DFT results

crystal; case; theory; nearest Al neighbor distance of the Ni solute [angstrom]; nearest Ir neighbor distance of the Ni solute [angstrom]; net atomic charge of the Ni solute (Bader) [e]; Hirshfeld magnetic moment of the nickel solute [μ_B]; Voronoi atomic volume of segregated Ni [Å3]
substitutional Ni on the Ir site at the Σ3 (112)[1-10] symmetric tilt grain boundary of CsCl-type IrAl; most stable solute configuration, Γ = 1/0.88 atoms/nm²; DFT (r2SCAN); 2.41; 2.75; -1.02; 0.00; 13.2